Calculated properties

With r2SCAN+rVV10 on rev-vdW-DF2 geometries, we obtain for an ordered monolayer of the phosphonic acid C11H26NO3P (R-PO(OH)2 → RPO3H* + H*, R = 11-aminoundecyl, H* on a surface anion) on adsorbate-free α-Al₂O₃(0001) (surface density 5.11 molecules per nm², 1 in each cell) (remark: this kind of calculation missed its lab check; such changes were mostly too negative; protons moved, so the layer isn't quite the equation's product; includes a rearrangement of the surface) a work function change upon coating (vacuum level shift, no band bending) of -0.21 eV.

Calculations on an ordered monolayer of the thiol C7H8S (R-SH → RS* + H*, R = benzyl, H* on a surface anion) on pristine m-HfO₂(001) (surface density 2.53 molecules per nm², 2 in each cell) with r2SCAN+rVV10 on rev-vdW-DF2 geometries (remark: this kind of calculation missed its lab check; such changes were mostly too negative; the surface may rebuild to a lower form; includes a rearrangement of the surface) yield a work function change upon coating (vacuum level shift, no band bending) of -0.58 eV.